DFT results

Formula & Space group & System & Functional & Surface energy [J/m2] \\
\hline
Ti$_{4}$Al$_{2}$CN & P$\bar{3}$m1, No. 164 & (10$\bar{1}$0)-oriented surface, slab thickness = 5.2 Å & DFT (PBEsol) & 2.62 \\